Cu3Au-type Pt3Mn, (111)-oriented surface, 9.1 Å film by DFT (LDA) (remark: doubtful: it includes the strain energy of another functional's geometry) => γ_surf 2.48 J/m^2
pyrite copper disulfide, neutral S vacancy defect, 24-atom cell, S-rich by DFT-PBE => defect formation energy 0.91 eV
L12 ZnPt3 (space group Pm-3m, cubic), (111)-oriented surface, 4.5 Å film by RPBE => work function 5.15 eV
InP (indium(III) phosphide), (110) slab, about 8 Å thick, with N for the outermost P by DFT-r2SCAN => IP 4.96 eV
Ge1 Sc2 Te4 (space group I-4m2, tetragonal) by PET-MAD-S 1.6 (machine-learned potential) => formation energy from the elements -0.95 eV per atom
HfZr4CN4 (space group R3m), P substituting for N (site 4 of 4), 25% P by DFT-PBEsol => lattice constant a 3.300 angstrom, lattice parameter c 41.45 angstrom, mean dopant-site bond length (CN = 6) 2.616 angstrom, relative change in mean atomic volume 9.464 %
Cs1 Pt3 Rb1 S4 (space group Fmm2, orthorhombic) by DFT-PBEsol => aggregate compressional wave velocity V_P 2.344 km s⁻¹, transverse acoustic velocity v_T in polycrystalline form 1.179 km s⁻¹, elastic Debye temperature θ_D 133.4 K
In2GaSb3Te9, sheet by DFT-PBE (remark: doubtful) => IP 5.02 eV
Al3 Ga2 Sb5 (space group Cm, monoclinic), neutral Sb vacancy defect (site 2 of 5), 30-atom cell, from the pure elements by PET-OMAD-S+D3(BJ) (machine-learned potential) => defect formation energy 3.10 eV
BC8 silicon, (110)-oriented surface, 11.8 Å film, hydrogen-capped by DFT (LDA) => conduction band minimum below the vacuum level 4.33 eV
Al5 In1 P6 (space group Cm, monoclinic), (010)-oriented surface, 5.9 Å film by DFT-PBE (remark: doubtful: it includes the strain energy of another functional's geometry) => γ_surf 0.92 J/m^2
O4 Si1 Sn1 (space group I-4, tetragonal), (100)-oriented surface, 7.9 Å film by PET-OMAD-S (machine-learned potential) => γ_surf 0.39 J/m^2